DFT results

A defect pair of F at the O position and Mg at the Al position in sapphire (alumina) (charge -1, spin 1/2, about C1 symmetry, nucleus: Al with 5 O at 1.83 to 2.00 Å, 2.69 Å from the atom with the most spin) was studied in HSE (remark: this charge is never the stable one), where its ²⁷Al quadrupolar coupling constant equals -3.89 MHz, its η equals 0.17, its N↑ − N↓ in the atom's Voronoi cell equals 0.095 electrons, its atomic s spin population ρ_s (PAW sphere) equals 0.022 electrons, its N_p↑ − N_p↓ in the atom's PAW sphere equals 0.021 electrons and its atomic d spin population ρ_d (PAW sphere) equals 0.008 electrons.